compound  functional  remark  result
amorphous Fe59Ni26B15  DFT-r2SCAN  a learned potential made the glass  volumetric mass density 7.744 g cm⁻³; average coordination number 12.2; mean bond length ⟨d⟩ 2.474 Å; E_form 0.0251 eV atom⁻¹
a-Mg22Si22O35.8N20.1  DFT-r2SCAN  a learned potential made the glass  E_form -2.225 eV atom⁻¹
a-Si-Ca-B-Ti-O (cation ratio Si:Ca:B:Ti = 57:17:14:12)  r2SCAN with HSE06's shift  a learned potential made the glass  computed Tauc gap 4.63 eV; refractive index n at λ = 633 nm 1.636
a-Al-Hf-Ti-O (cation ratio Al:Hf:Ti = 70:19:11)  r2SCAN with HSE06's shift  a learned potential made the glass  computed Tauc gap 4.58 eV; refractive index n at λ = 633 nm 1.843
amorphous In59Ge28Zn13 oxide  DFT-r2SCAN  a learned potential made the glass  static relative permittivity ε_r 14.7
amorphous Hf95La5 oxide  DFT-r2SCAN  a learned potential made the glass  static relative permittivity ε_r 18.6
amorphous Si oxynitride with 35% N  DFT-r2SCAN  a learned potential made the glass  static relative permittivity ε_r 5.48
a-In-Si-O (cation ratio In:Si = 95:5)  r2SCAN with HSE06's shift  a learned potential made the glass  refractive index n at λ = 633 nm 2.117
amorphous In54Sn29Zr17 oxide  DFT-r2SCAN  a learned potential made the glass  static relative permittivity ε_r 15.7
a-Al-Sr-O (cation ratio Al:Sr = 70:30)  r2SCAN+rVV10  a learned potential made the glass  volumetric mass density 3.541 g cm⁻³; modulus of elasticity in tension 100 GPa; mean cationic coordination number ⟨CN⟩ 5.05; mean bond length ⟨d⟩ 2.115 Å; E_form -3.26 eV atom⁻¹
a-Si35.1Zr5.7O14.2N45  DFT-r2SCAN  a learned potential made the glass  static relative permittivity ε_r 10.1
a-Te-Si-Ge-Se (30 at.% Si, 18 at.% Ge and 16 at.% Se, balance Te)  DFT-r2SCAN  a learned potential made the glass  static relative permittivity ε_r 12.8
a-Hf-Mg-Zr-Nb-O (cation ratio Hf:Mg:Zr:Nb = 49:25:14:12)  r2SCAN with HSE06's shift  a learned potential made the glass  computed Tauc gap 4.62 eV; refractive index n at λ = 633 nm 2.050
amorphous Al64Si36 oxide  r2SCAN with HSE06's shift  a learned potential made the glass  computed Tauc gap 6.11 eV; refractive index n at λ = 633 nm 1.609
a-Hf-Al-Ba-O (cation ratio Hf:Al:Ba = 50:30:20)  DFT-r2SCAN  a learned potential made the glass  static relative permittivity ε_r 14.7
amorphous In69Ge26Sn5 oxide  r2SCAN with HSE06's shift  a learned potential made the glass  refractive index n at λ = 633 nm 2.020
amorphous Hf50La24Sr20Nb6 oxide  r2SCAN+rVV10  a learned potential made the glass  volumetric mass density 7.147 g cm⁻³; modulus of elasticity in tension 93.7 GPa; mean cationic coordination number ⟨CN⟩ 6.33; mean bond length ⟨d⟩ 2.298 Å; E_form -3.61 eV atom⁻¹
amorphous Si30S36Te34  r2SCAN+rVV10  a learned potential made the glass  volumetric mass density 3.161 g cm⁻³; modulus of elasticity in tension 11.1 GPa; average coordination number 2.61; mean bond length ⟨d⟩ 2.336 Å; E_form -0.319 eV atom⁻¹
a-Si22.5Mg14Y5.9O36.8N20.7  DFT-HSE06  a learned potential made the glass  computed band gap E_g including band-tail states 4.32 eV
a-SiB (2.437 g/cm3)  r2SCAN+rVV10  a learned potential made the glass  modulus of elasticity in tension 173 GPa; average coordination number 4.84; mean bond length ⟨d⟩ 2.041 Å; E_form 0.284 eV atom⁻¹; hydrostatic pressure P -1.8 GPa
a-As-Te-Se (32 at.% Te and 18 at.% Se, balance As)  r2SCAN+rVV10  a learned potential made the glass  volumetric mass density 5.051 g cm⁻³; modulus of elasticity in tension 19.3 GPa; average coordination number 2.52; mean bond length ⟨d⟩ 2.557 Å; E_form 0.0741 eV atom⁻¹
a-Zr-La-O (cation ratio Zr:La = 84:16)  r2SCAN+rVV10  a learned potential made the glass  volumetric mass density 5.611 g cm⁻³; modulus of elasticity in tension 125 GPa; mean cationic coordination number ⟨CN⟩ 6.61; mean bond length ⟨d⟩ 2.200 Å; E_form -3.69 eV atom⁻¹
a-In-Al-Zr-W-O (cation ratio In:Al:Zr:W = 52:25:13:10)  DFT-r2SCAN  a learned potential made the glass  static relative permittivity ε_r 14.5
amorphous Al50Si34B16 oxide  r2SCAN+rVV10  a learned potential made the glass  volumetric mass density 2.560 g cm⁻³; modulus of elasticity in tension 80.9 GPa; mean cationic coordination number ⟨CN⟩ 4.01; mean bond length ⟨d⟩ 1.683 Å; E_form -2.97 eV atom⁻¹
a-Al-Y-Si-Hf-O (cation ratio Al:Y:Si:Hf = 63:16:14:7)  r2SCAN+rVV10  a learned potential made the glass  volumetric mass density 3.940 g cm⁻³; modulus of elasticity in tension 129 GPa; mean cationic coordination number ⟨CN⟩ 4.91; mean bond length ⟨d⟩ 1.921 Å; E_form -3.33 eV atom⁻¹
a-La-Si-Hf-O (cation ratio La:Si:Hf = 55:29:16)  r2SCAN+rVV10  a learned potential made the glass  volumetric mass density 5.785 g cm⁻³; modulus of elasticity in tension 90.0 GPa; mean cationic coordination number ⟨CN⟩ 5.98; mean bond length ⟨d⟩ 2.263 Å; E_form -3.57 eV atom⁻¹
a-Se-Ge-S (32 at.% Ge and 10 at.% S, balance Se)  r2SCAN+rVV10  a learned potential made the glass  volumetric mass density 3.987 g cm⁻³; modulus of elasticity in tension 17.0 GPa; average coordination number 2.63; mean bond length ⟨d⟩ 2.357 Å; E_form -0.208 eV atom⁻¹